Calculated properties

Task: estimate the PBEsol result for InAuAgSn (P3m1).
Answer: theoretical density 10.11 g/cm3, average nearest-neighbor distance ⟨dNN⟩ 2.803 Å, a-axis lattice constant 4.268 Å, c-axis length 5.603 Å and average Ag-site bond length (8 nearest neighbors) 2.842 Å

Q: What does PET-OMAD-S (machine-learned potential) give for HfWNbC3 (P3m1)?
A: The Voigt–Reuss–Hill shear modulus is 159.6 GPa, the E_VRH is 403.8 GPa, the elastic constant C11 is 485.9 GPa, the elastic constant C12 is 168.1 GPa, the elastic constant C13 is 205.7 GPa and the elastic constant C33 is 447.9 GPa.